Computed values

formula	symmetry	case	functional	remark	net magnetic moment μ [Bohr magnetons per atom]
CdCoO₂	No. 47	-	LDA (VWN)	-	0.0
Mn₂FeZnC	No. 123	-	DFT (PBE)	-	1.2
Sr₃HfMn₂O₉	No. 99	biaxially strained by -1.5% in the (001) plane	DFT (PBEsol)	-	0.0
RbLaVO₄	No. 129	-	DFT (r2SCAN)	-	0.0
PdFeCo₃Ni₃	No. 99	-	DFT (PBEsol)	-	1.3
monoclinic Cr₃Se₄	-	+0.8% strain applied along the [010] axis	DFT (PBE)	-	1.4
K₂MnS₂	No. 72	-	DFT (PBE)	not the ground state	1.0
TaVSe₅	No. 12	-	DFT (PBE)	-	0.1
CrI₂	No. 4	biaxially strained by +1.5% in the (010) plane	r²SCAN+D3(BJ)	-	0.0
HfTiV2O8	Imm2	+0.8% biaxial strain in the (001) plane	PBE+rVV10L	-	0.2
CoNi₃O₄	No. 10	uniaxial ε_[100] = +1.5%, ε⊥ = 0	DFT (PBEsol)	-	0.1
LiNi5O5F	P4/mmm	-	PBE+U	-	0.0
ordered MnPS₁.₅Se₁.₅	No. 146	biaxially strained by +3% in the (0001) plane	r²SCAN0	-	0.0
Hf₂TaTiO₈	No. 115	-	DFT (PBE)	-	0.1
CdSnCu₂O₄	No. 5	-	LDA+U	-	0.1
TiVO₄	No. 65	-	PBE+rVV10L	-	0.2